Simulation summary

Crystal & Case & Method & Remark & ΔE(N_i) relative to the most stable N state there [eV] \\
\hline
N diffusion along the coincident-site Cu(111)/SiO2(0001) heterointerface (O-terminated α-quartz SiO2) & 4:1 coincidence cell, rotation angle 0°, SiO2 strained by 2.8% and 2.8% & DFT (PBEsol) & the same calculation in r2SCAN missed its lab check; an idealized interface; some host atoms leave their sites in the lowest form & 0.30 \\